Simulation summary

AgH₄C₂N₃O₂ [#14] by revPBE0 -> theoretical direct band gap 4.640 eV
MgLa2SiSe6 [R-3] by DFT-HSE06 -> mean atomic volume 24.3 Å³ per atom
C7BrF4N [Pna21], at 4 GPa by rVV10 -> electron effective mass 2.66 mₑ
TaTi₂Se₆ [#12], in the unit cell of TaSn₂Se₆ by PBEsol+DMFT -> largest long-lived d-shell local moment in the paramagnetic state 0.286 μ_B, largest instantaneous d-shell magnetic moment 1.483 μ_B, mass enhancement factor 1.233
RbKNaSb [#186] by DFT-r2SCAN -> theoretical energy gap 0.77 eV
InGa₅B₂P₈ [#160] by GFN1-xTB (tight binding) -> mean atomic volume 20.2 Å³ per atom
LaRuGe [#129] by PBEsol+DMFT -> largest long-lived d-shell local moment in the paramagnetic state 0.074 μ_B, largest instantaneous d-shell magnetic moment 1.483 μ_B, mass enhancement factor 1.056
SrCa5Pt3Li3 [Cm], at 2 GPa by DFT-PBEsol (remark: doubtful: the average over energy may be far from the value at the Fermi level itself, and can even change the other way) -> density of states within about 0.4 eV of the Fermi energy 0.552 states/eV per atom
Fe₂Pt₃Pd₂ [#12], in the unit cell of Fe₂Pt₃Ni₂ by PBEsol+DMFT -> largest long-lived d-shell local moment in the paramagnetic state 2.412 μ_B, largest instantaneous d-shell magnetic moment 2.704 μ_B
Fe₃N₂ [#167], magnetic moments in a 120° arrangement by DFT-PBEsol -> unit cell dimension a 4.740 Å, lattice parameter c 12.98 Å, mass density 7.716 g/cc, average nearest-neighbor distance ⟨d_NN⟩ 1.852 Å
C₄H₁₀N₂S₄ [#14] by HSE06+D3(BJ) -> electron effective mass 1.23 mₑ
Ca₂Sc₂O₅ [#123] by DFT-PBEsol -> electron effective mass 0.76 mₑ
Ag2F3 [P4/mmm] by DFT-PBEsol -> ΔH_f -0.93 eV/atom
Hf₄Se₃S [#5] by DFT-PBEsol -> G_VRH 87.15 GPa, Hill-averaged Young's modulus 218.3 GPa, Poisson's ratio (Voigt–Reuss–Hill average) 0.252, longitudinal wave velocity of the polycrystalline aggregate 4.855 km s⁻¹, v_t (polycrystal) 2.795 km s⁻¹, Debye temperature from elastic constants 350.7 K
Ga₄AlN₂As₃ [#44] by AK13 -> theoretical energy gap 0.93 eV
C4H6N4O3Se2 [P-1], at 2 GPa by rVV10 -> electron effective mass 2.11 mₑ
BaAsP₂ [#2] by DFT-HSE06 -> theoretical direct band gap 1.475 eV, G_VRH 24.12 GPa, Hill-averaged Young's modulus 60.78 GPa, Poisson's ratio (Voigt–Reuss–Hill average) 0.260, longitudinal wave velocity of the polycrystalline aggregate 4.103 km s⁻¹, v_t (polycrystal) 2.337 km s⁻¹
C₆H₁₃ClN₂ [#36], 2 GPa by rVV10 (remark: doubtful: two programs disagree under rVV10) -> hole effective mass (harmonic mean over directions) 5.210 mₑ
SrHOF [P63mc], +4.5% shear strain between [1-100] and [11-20] by DFT (LDA) -> E_strain 0.888 meV per atom, shear stress τ 0.513 GPa
InNi₄ [#71], FM spin arrangement by DFT-r2SCAN -> mean atomic volume 12.4 Å³ per atom
BaAgPb₆ [#123] by BEEF-vdW -> mean atomic volume 36.0 Å³ per atom
Sr₂Rh₂GeSi [#99], (001) in-plane biaxial strain of -2% by vdW-DF3-opt1 -> density of states within about 0.2 eV of the Fermi energy 0.531 states/eV per atom, average of the two in-plane principal stresses (tension taken as positive) -2.587 GPa
Nb, (110) in-plane biaxial strain of -1.6% by DFT-r2SCAN (remark: doubtful: two programs disagree under PBEsol) -> index of refraction at 589 nm 2.942; vs observed: unstrained Nb (Im-3m): refractive index = 3 (at 632.8 nm, ellipsometry)
CuPt-ordered Ga₂PAs, 0.5 GPa by DFT-PBEsol -> hole effective mass (harmonic mean over directions) 0.144 mₑ